Calculated properties

## Ta2NbO7F (No. 65)
DFT (r2SCAN) results
magnitude of the Nb quadrupole coupling constant: 136 MHz
position of the highest-frequency peak in the niobium NQR spectrum: 21.7 MHz
F-site Vzz: 14.2 ×10²¹ V/m²
ηQ(F): 0.08